The point defect Ge_Al in Al2CdTe4 (P-42m) (1 out of 8) was studied in PBEsol, where its calculated gap between filled and empty levels equals 0.000 eV.
Within HSE06, the point defect P_S (site 2 of 3) in ordered Cd0.75Hg0.25S0.75Te0.25 (Pmm2) (1 out of 12) is found to have a calculated gap between filled and empty levels of 0.000 eV.
The point defect Ag_In in chalcopyrite InCuS2 (1 out of 8) was studied in SOGGA11, where its calculated gap between filled and empty levels equals 0.000 eV.
Within HSE06, M′-TaSmO4 is found to have a calculated gap between filled and empty levels of 4.431 eV and a largest spin moment on one atom of 4.894 μB.